- In2AuBaSi (I4mm), neutral Si-on-Au antisite defect (SiAu), 25-atom supercell: DFT-HSE06 electronic DOS in a window of about ±0.4 eV centered on the Fermi energy 0.271 states/eV per atom
- Y6PSe3S2 (C2/m): PET-OMat-S (machine-learned potential) volume 23 A^3/atom